Calculated properties

DFT-PBEsol predicts that rutile-type nickelous fluoride ((001) in-plane biaxial strain of +1%) (remark: doubtful) has a lowest q = 0 optical phonon frequency ν<sub>opt</sub> (minus sign if imaginary) of 102.5 cm-1.